DFT results

DFT-PBE run on WC-type NbN (P-6m2), (11-20) surface, 5.9 Å film finished: vacuum work function = 4.03 eV; vs observed: NbN (phase not stated): work function = 3.92 eV
DFT-PBEsol run on NiCu2, (010)-oriented slab, thickness ~11 Å, Al replacing the outermost Cu atoms finished: vacuum work function = 4.68 eV